{"formula": "CsCl-type BePd", "xc": "PW91", "calculated band gap [eV]": 0.00}
{"formula": "Ca2PbCl6", "sg": "P-3m1", "xc": "HSE06 hybrid DFT", "calculated band gap [eV]": 5.12}
{"formula": "intermetallic AgCuIn4", "sg": "I422, #97", "case": "-2% biaxial strain in the (110) plane", "xc": "DFT (PBEsol)", "calculated band gap [eV]": 0.00}
{"formula": "orthorhombic GeS", "sg": "Pnma", "xc": "rev-vdW-DF2", "calculated band gap [eV]": 1.08, "observed": "band gap 1.8 eV (300 K)"}
{"formula": "HfSi3C4", "sg": "P3m1, #156", "case": "on the lattice of TiSi3C4", "xc": "GFN1-xTB (tight binding)", "calculated band gap [eV]": 1.36}
{"formula": "ordered Hg0.5Zn0.5Se", "sg": "R3m, #160", "case": "+2% biaxial strain in the (0001) plane", "xc": "r2SCANh", "calculated band gap [eV]": 0.79}
{"formula": "SiO2 (silicon dioxide)", "sg": "P1, #1", "case": "-1% biaxial strain in the (001) plane", "xc": "DFT-LDA", "calculated band gap [eV]": 6.95, "observed": "unstrained SiO2 (amorphous, fused silica): band gap 9.0 eV (298 K)"}
{"formula": "Na12Au2CuAgO8", "sg": "Amm2, #38", "case": "-3% biaxial strain in the (001) plane, other dimensions held", "xc": "HSEsol", "calculated band gap [eV]": 3.03}